DFT results

Compound  Space group  Functional  Mean Pd-site bond distance (CN = 12) [Å]
Sn₂InPd₈  No. 12  PBEsol  2.836
In₂Ag₂Cu₄Pd  No. 12  r²SCAN  2.792
Ni₆Pt₂Fe₆PdCo  No. 8  PBEsol  2.588
Fe3Co2PdNi6  Pm  PBEsol  2.537
Pd₄Pt₃Co  No. 12  r²SCAN  2.751
Cu₃PdAg₄  No. 12  r²SCAN  2.766
Ni2Pd  P2/m  PBEsol  2.586
Pd₂Co₅  No. 12  PBEsol  2.559
Pt₂Pd₂Rh  No. 12  r²SCAN  2.760